Task: estimate the B3LYP-D4/C-PCM result for the first intermediate in the aqueous cleavage of the Si-H bond of Si(SiH3)2F-H (a cluster model of silicon) by NH2O⁻ (3 further explicit waters, etchant at 1 mol/L, associative path; at this point: adduct).
Answer: Si-H distance (bond to the leaving group) 1.490 Å, Si-O distance (new bond) 1.830 Å and angle between the new bond and the bond to the leaving group 88 degrees